Computed values

Measurements on MnB2 (P6/mmm) find a Debye temperature of 630 K (calorimetric, low-temperature heat capacity). At the vdW-DF-cx level, AlB2-type MnB$_2$ shows a P-wave velocity of 9.19 km s⁻¹, a transverse sound velocity of 5.54 km s⁻¹ and a θ$_{Debye}$ of 920 K.